| Crystal | Space group | Functional | Remark | Mixing energy relative to CaBi$_{2}$TiO$_{6}$ and CaSb$_{2}$TiO$_{6}$ in the R3 structure [meV/atom] |
|---|---|---|---|---|
| CaBiSbTiO6 | R3 | MS1 | doubtful: the cell and its end members may not have kept one structure | 30.78 |